WC-type ruthenium monoboride ((112̄0)-plane biaxial strain: +1.2%) was studied in HSE, where its lowest q = 0 optical phonon frequency ν_opt (minus sign if imaginary) equals 520.8 cm^-1.